Task: estimate the DD-r2SCANH result for arsenic incorporated on the sulfur sublattice (2-fold site) in NaH2S2O4 [No. 5] (1 in 8).
Answer: theoretical gap between filled and empty levels 4.700 eV, net spin moment of the cell 1 μB and largest spin moment on one atom 0.393 μB

Task: estimate the SevenNet-l3i5+D3(BJ) (machine-learned potential) result for barium incorporated on the cesium sublattice in Cs2ThCl6 [No. 225] (1 in 8).
Answer: substitution energy -1.1 eV

Task: estimate the GGA-PBEsol result for a neutral silicon vacancy in ordered Si0.5Sn0.5 [No. 69] (32-atom cell, Sn-rich).
Answer: formation energy 1.1 eV

Task: estimate the PET-OMAD-S (machine-learned potential) result for Lu4Te2SeS [No. 10].
Answer: formation energy -1.4 eV per atom